PBEsol run on ZrSSe, sheet, on the lattice of SnSSe finished: harmonic mean of the directional hole effective masses = 0.202 m0
PBE run on lead zirconate titanate 50/50 (Pb2ZrTiO6) (Pmm2) (remark: doubtful) finished: harmonic mean of the directional hole effective masses = 0.578 m0